Compound & Space group & Case & Theory & Result \\
\hline
BaMgInSn2 & I-4m2 & - & DFT-LDA & wavenumber of the lowest-lying optical phonon at the Brillouin zone centre (negative if imaginary) 46.25 1/cm \\
Ru$_{3}$Ga & Fm$\bar{3}$m & keeping the Fe$_{3}$Ga lattice & r²SCAN & wavenumber of the lowest-lying optical phonon at the Brillouin zone centre (negative if imaginary) 251.8 1/cm \\
Co$_{7}$Ag & Fm$\bar{3}$m & - & GGA-PBEsol & wavenumber of the lowest-lying optical phonon at the Brillouin zone centre (negative if imaginary) 91.62 1/cm \\
HfIr$_{3}$ & Pm$\bar{3}$m & - & MACE-MPA-0 (machine-learned potential) & wavenumber of the lowest-lying optical phonon at the Brillouin zone centre (negative if imaginary) 102.6 1/cm \\
Hf3PbO8 & Immm & -1% biaxial strain in the (001) plane & GGA-PBEsol & wavenumber of the lowest-lying optical phonon at the Brillouin zone centre (negative if imaginary) 42.81 1/cm; ε$_{∞}$ (isotropic average) 5.250; zero-frequency electronic refractive index (directional average) 2.291 \\
Hf3BN2 & Immm & -2.25% biaxial strain in the (001) plane & CHGNet 0.3.0 (machine-learned potential) & wavenumber of the lowest-lying optical phonon at the Brillouin zone centre (negative if imaginary) 79.98 1/cm \\
CaF$_{2}$ & Fm$\bar{3}$m & - & vdW-DF3-opt1 & wavenumber of the lowest-lying optical phonon at the Brillouin zone centre (negative if imaginary) 261.7 1/cm \\
InGa5P3Bi3 & P3m1 & - & PET-OMat-S (machine-learned potential) & wavenumber of the lowest-lying optical phonon at the Brillouin zone centre (negative if imaginary) 21.05 1/cm \\
Ta$_{4}$CuIrAl$_{4}$ & Amm2 & - & PET-OMat-S (machine-learned potential) & wavenumber of the lowest-lying optical phonon at the Brillouin zone centre (negative if imaginary) 78.25 1/cm \\
LiZrNO & Pmmn & - & SevenNet-l3i5 (machine-learned potential) & wavenumber of the lowest-lying optical phonon at the Brillouin zone centre (negative if imaginary) 85.90 1/cm \\
Be$_{2}$F$_{3}$I & Cm & - & HSE06+D3 & wavenumber of the lowest-lying optical phonon at the Brillouin zone centre (negative if imaginary) 39.33 1/cm \\
CdBe3S3Se & Pmm2 & -1.5% uniaxial strain along [100] & GGA-PBEsol & wavenumber of the lowest-lying optical phonon at the Brillouin zone centre (negative if imaginary) 64.64 1/cm \\
InBAl3Sb5 & Imm2 & - & PET-OMat-S (machine-learned potential) & wavenumber of the lowest-lying optical phonon at the Brillouin zone centre (negative if imaginary) 37.15 1/cm \\
Mg$_{2}$RhAl$_{3}$ & P6$_{3}$/mmc & - & GGA-PBEsol & wavenumber of the lowest-lying optical phonon at the Brillouin zone centre (negative if imaginary) 106.1 1/cm; ρ$_{ph}$(300 K) in the ab plane 21.11 micro-ohm cm; phonon-limited resistivity along the c axis at 300 K 17.53 micro-ohm cm; electron-phonon mass enhancement parameter λ 0.398; electron mean free path λ (300 K) 7.623 nm \\
In$_{7}$N$_{3}$As$_{3}$Sb & Imm2 & -2.4% uniaxial deformation along [001], cell otherwise fixed & GGA-PBEsol & wavenumber of the lowest-lying optical phonon at the Brillouin zone centre (negative if imaginary) 21.74 1/cm \\
RbRhS$_{2}$ & R$\bar{3}$m & - & GGA-PBEsol & wavenumber of the lowest-lying optical phonon at the Brillouin zone centre (negative if imaginary) 83.98 1/cm \\
MgTiIrRh & F$\bar{4}$3m & - & r²SCAN & wavenumber of the lowest-lying optical phonon at the Brillouin zone centre (negative if imaginary) 184.8 1/cm \\
YScO$_{3}$ & Imma & - & r2SCAN+D3(BJ)-ATM & wavenumber of the lowest-lying optical phonon at the Brillouin zone centre (negative if imaginary) -102.4 1/cm; ε$_{∞}$ (isotropic average) 4.348; zero-frequency electronic refractive index (directional average) 2.085 \\
Hf$_{2}$PtS$_{6}$ & P$\bar{3}$m1 & - & HSE06+D3 & wavenumber of the lowest-lying optical phonon at the Brillouin zone centre (negative if imaginary) 16.53 1/cm \\
ScCu4Cd & F-43m & on the lattice of ScCu4In & PET-OMAD-S (machine-learned potential) & wavenumber of the lowest-lying optical phonon at the Brillouin zone centre (negative if imaginary) 103.5 1/cm \\
CdPbSSe & P$\bar{6}$m2 & - & r2SCAN+rVV10 & wavenumber of the lowest-lying optical phonon at the Brillouin zone centre (negative if imaginary) 30.11 1/cm \\
IrAl$_{5}$ & Pmmm & under biaxial strain of +2.4% in the (010) plane, other dimensions fixed & HSE & wavenumber of the lowest-lying optical phonon at the Brillouin zone centre (negative if imaginary) 97.25 1/cm \\
Ta2PdSb3 & P-4m2 & on the lattice of Zr2PdSb3 & r²SCAN & wavenumber of the lowest-lying optical phonon at the Brillouin zone centre (negative if imaginary) 65.34 1/cm \\
YZrIn2 & Fm-3m & - & GGA-PBEsol & wavenumber of the lowest-lying optical phonon at the Brillouin zone centre (negative if imaginary) 120.7 1/cm \\